DFT results

- Li2BaPH (space group Cmcm): GGA-PBEsol volume 17.1 Å³ per atom
- HfCoSi (space group Pnma): rSCAN calculated band gap 0.00 eV